| compound | system | functional | remark | core-level Mg 2p3/2 binding-energy shift (relative to the substrate's own line) [eV] |
|---|---|---|---|---|
| bare MgO(100) | surface Mg atom (bonded to 5 O, and to N of the adsorbate; level with the adsorbate-free surface's top heavy atom) beside reacted trisilylamine (rearranged), coverage 0.71 per nm² | HSE06 ΔSCF on r2SCAN+rVV10 geometries | its lab check passed, but had no case like this; other products may be lower | 0.34 |